- tin(II) oxide (SnO) [Cmc2<sub>1</sub>]: r²SCAN+rVV10 (remark: doubtful: it includes the strain energy of another functional's geometry) ΔH<sub>f</sub> -1.3 eV atom⁻¹ [lab value: SnO (romarchite, P4/nmm): formation enthalpy = -280.71 kJ/mol]
- Sr2ZrSnO6 [Pmna]: vdW-DF2 ΔH<sub>f</sub> -3.1 eV atom⁻¹